Within r2SCAN+rVV10, brannerite-type CdV2O6 (C2/m) is found to have a bulk modulus K of 107 GPa.
Pt2Zn3Al (Cmmm) was studied in r2SCAN meta-GGA, where its bulk modulus K equals 128 GPa.
FeTiSi (P-62m) was studied in GGA-PBE, where its bulk modulus K equals 172 GPa.
Within r2SCAN meta-GGA, LaNiIn (P-62m) is found to have a bulk modulus K of 77 GPa.
Within r2SCAN meta-GGA, Pt2HfMg (Fm-3m) is found to have a bulk modulus K of 171 GPa.
Be3Li2KP3 (P-31m) was studied in r2SCAN+rVV10, where its bulk modulus K equals 55 GPa.
Ga2LiIBr6 (C2) was studied in r2SCAN+rVV10, where its bulk modulus K equals 8 GPa.
Within GGA-PBE, EuYAl2O6 (Pmc21) is found to have a bulk modulus K of 183 GPa.
Within r2SCAN meta-GGA, ZrTi2Ni9 (R-3m) is found to have a bulk modulus K of 204 GPa.
Within r2SCAN meta-GGA, Ga8CoW (Pm-3m) is found to have a bulk modulus K of 106 GPa.
GdAuSb (P63/mmc) was studied in r2SCAN meta-GGA, where its bulk modulus K equals 77 GPa.
Cs2TiF6 (P-3m1) was studied in r2SCAN+rVV10, where its bulk modulus K equals 31 GPa.
Within GGA-PBE, WV4N5 (P-6m2) is found to have a bulk modulus K of 336 GPa.
Within GGA-PBE, AlPrSi (I41md) (spin-unpolarized) is found to have a bulk modulus K of 83 GPa.
Al3FeO6 (R-3c) was studied in r2SCAN+U, where its bulk modulus K equals 245 GPa.
Within r2SCAN meta-GGA, CuMgGe (P4/nmm) is found to have a bulk modulus K of 84 GPa.
Ti6GaSn (P-6m2) was studied in GGA-PBE, where its bulk modulus K equals 117 GPa.
Within r2SCAN meta-GGA, BePbGeO4 (Cm) is found to have a bulk modulus K of 82 GPa.
Within r2SCAN+rVV10, Ru2ZrSi (Fm-3m) is found to have a bulk modulus K of 242 GPa.
Within r2SCAN meta-GGA, GdN3Se (Pm-3m) is found to have a bulk modulus K of 166 GPa.
Within GGA-PBE, YIrPtSi2 (P4/nmm) is found to have a bulk modulus K of 171 GPa.
WNa3O3F3 (R3) was studied in r2SCAN+rVV10, where its bulk modulus K equals 56 GPa.
Within r2SCAN meta-GGA, Be2NiW2Si (C2/m) is found to have a bulk modulus K of 261 GPa.
tungsten oxytrichloride (P42/n) was studied in r2SCAN+rVV10, where its bulk modulus K equals 21 GPa.